amorphous Al58Si42 oxynitride with 50% N by r2SCAN+rVV10 (remark: a learned potential made the glass) -> harmonic heat capacity (500 K) 0.988 J/(g K), harmonic heat capacity (600 K) 1.05 J/(g K)
a-Ge$_{0.39}$Ba$_{0.37}$Si$_{0.24}$O$_{x}$ by r2SCAN+rVV10 (remark: a learned potential made the glass) -> harmonic heat capacity (100 K) 0.209 J/(g K), harmonic heat capacity (150 K) 0.286 J/(g K), harmonic heat capacity (200 K) 0.344 J/(g K), harmonic heat capacity (250 K) 0.389 J/(g K), harmonic heat capacity (300 K) 0.424 J/(g K), harmonic heat capacity (400 K) 0.475 J/(g K)
amorphous Al53Ge36Sr11 oxide by r2SCAN+rVV10 (remark: a learned potential made the glass) -> harmonic heat capacity (100 K) 0.219 J/(g K), harmonic heat capacity (150 K) 0.341 J/(g K), harmonic heat capacity (200 K) 0.442 J/(g K), harmonic heat capacity (250 K) 0.524 J/(g K), harmonic heat capacity (300 K) 0.588 J/(g K), harmonic heat capacity (400 K) 0.677 J/(g K)
a-As–Sb–P–S (50 at.% As, 9 at.% Sb, 9 at.% P and 32 at.% S) by r2SCAN+rVV10 (remark: a learned potential made the glass) -> harmonic heat capacity (100 K) 0.243 J/(g K), harmonic heat capacity (150 K) 0.305 J/(g K), harmonic heat capacity (200 K) 0.340 J/(g K), harmonic heat capacity (250 K) 0.360 J/(g K), harmonic heat capacity (300 K) 0.372 J/(g K), harmonic heat capacity (400 K) 0.386 J/(g K)
a-Si$_{0.875}$N$_{0.125}$:H (12 at.% H, mass density 2.251 g cm⁻³) by r2SCAN+rVV10 (remark: a learned potential made the glass) -> harmonic heat capacity (100 K) 0.290 J/(g K), harmonic heat capacity (150 K) 0.464 J/(g K), harmonic heat capacity (200 K) 0.598 J/(g K), harmonic heat capacity (250 K) 0.696 J/(g K), harmonic heat capacity (300 K) 0.768 J/(g K), harmonic heat capacity (400 K) 0.860 J/(g K)
amorphous zirconium titanium oxide (Ti/(Zr+Ti) = 0.35) by r2SCAN+rVV10 (remark: a learned potential made the glass) -> harmonic heat capacity (500 K) 0.615 J/(g K), harmonic heat capacity (600 K) 0.636 J/(g K)
amorphous As27Ge15Se43Te15 by r2SCAN+rVV10 (remark: a learned potential made the glass) -> harmonic heat capacity (500 K) 0.291 J/(g K), harmonic heat capacity (600 K) 0.292 J/(g K)
amorphous Si42Al23Zr23B12 oxynitride with 44% N by r2SCAN+rVV10 (remark: a learned potential made the glass) -> harmonic heat capacity (500 K) 0.796 J/(g K), harmonic heat capacity (600 K) 0.845 J/(g K)
amorphous Ge27As23Se44S6 by r2SCAN+rVV10 (remark: a learned potential made the glass) -> harmonic heat capacity (100 K) 0.222 J/(g K), harmonic heat capacity (150 K) 0.272 J/(g K), harmonic heat capacity (200 K) 0.297 J/(g K), harmonic heat capacity (250 K) 0.310 J/(g K), harmonic heat capacity (300 K) 0.319 J/(g K), harmonic heat capacity (400 K) 0.327 J/(g K)
a-Ge–Sb–Te–S (8 at.% Ge, 19 at.% Sb, 18 at.% Te and 55 at.% S) by r2SCAN+rVV10 (remark: a learned potential made the glass) -> harmonic heat capacity (100 K) 0.223 J/(g K), harmonic heat capacity (150 K) 0.274 J/(g K), harmonic heat capacity (200 K) 0.303 J/(g K), harmonic heat capacity (250 K) 0.320 J/(g K), harmonic heat capacity (300 K) 0.331 J/(g K), harmonic heat capacity (400 K) 0.342 J/(g K)
a-Ag–Ge–Te (25 at.% Ag, 9 at.% Ge and 66 at.% Te) by r2SCAN+rVV10 (remark: a learned potential made the glass) -> harmonic heat capacity (100 K) 0.179 J/(g K), harmonic heat capacity (150 K) 0.195 J/(g K), harmonic heat capacity (200 K) 0.202 J/(g K), harmonic heat capacity (250 K) 0.206 J/(g K), harmonic heat capacity (300 K) 0.207 J/(g K), harmonic heat capacity (400 K) 0.209 J/(g K)
amorphous Si58Al42 oxynitride with 28% N by r2SCAN+rVV10 (remark: a learned potential made the glass) -> harmonic heat capacity (500 K) 0.984 J/(g K), harmonic heat capacity (600 K) 1.05 J/(g K)